Simulation summary

Q: What does r2SCAN (our DFT code, k points: 12) give for O/Pd(111) (ε = -3%)?
A: The O chemisorption energy at 1/4 ML is -1.22 eV and the E_ads(O) from 1/4 to 1/2 ML is -0.44 eV.

Task: estimate the the mean of r2SCAN and BEEF-vdW result for O/Pt(111) (ε = +2.4%).
Answer: O chemisorption energy at 1/4 ML -1.30 eV, E_ads(O) from 1/4 to 1/2 ML -0.85 eV, differential O adsorption energy from 1/2 to 1 ML 0.19 eV, change in work function at a coverage of 1/4 monolayer 0.17 eV and energy to exchange the top two layers with adsorbed oxygen 0.00 eV per atom

Task: estimate the r2SCAN (our DFT code, free layers: 2, k points: 12, layers: 4, spin orbit: False) result for oxygen on Re(0001) at -1% strain.
Answer: O chemisorption energy at 1/4 ML -3.82 eV and ν(O–surface) at 1/4 ML coverage 550 cm-1

Q: What does r2SCAN (VASP, free layers: 2, k points: 12, layers: 4) give for oxygen on a monolayer of Ni on Co on Ni(111) at +2% strain?
A: The O chemisorption energy at 1/4 ML is -2.42 eV and the change in work function at a coverage of 1/4 monolayer is 0.92 eV.

Q: What does r2SCAN (VASP, k points: 12) give for O/Pt(1 ML)/Ir/Ru(0001) (ε = +3.5%)?
A: The O chemisorption energy at 1/4 ML is -0.92 eV and the E_ads(O) from 1/4 to 1/2 ML is -0.54 eV.

Q: What does r2SCAN (VASP, free layers: 2, k points: 12, layers: 4) give for oxygen chemisorbed on a one-atom-thick iridium overlayer on the (111) face of platinum at -3 percent strain?
A: The O chemisorption energy at 1/4 ML is -2.12 eV and the E_ads(O) from 1/4 to 1/2 ML is -1.55 eV.